DFT results

When GeNi₂Pt₂Si₃ [#6] is calculated with SevenNet-0 (machine-learned potential), the volume per atom is 14.2 A^3/atom.

We ran PET-OMat-S (machine-learned potential) on LiAuBr2 [R-3m] and found that its volume per atom is 23.3 A^3/atom.

When zinc metastannate (ZnSnO₃) [#155] (R32 starting configuration) is calculated with SevenNet-l3i5 (machine-learned potential), the volume per atom is 11.9 A^3/atom.

When B₂FeNi [#38] (uniaxial strain ∥ [100]: -1.5%) is calculated with PET-OMat-S (machine-learned potential), the volume per atom is 7.9 A^3/atom.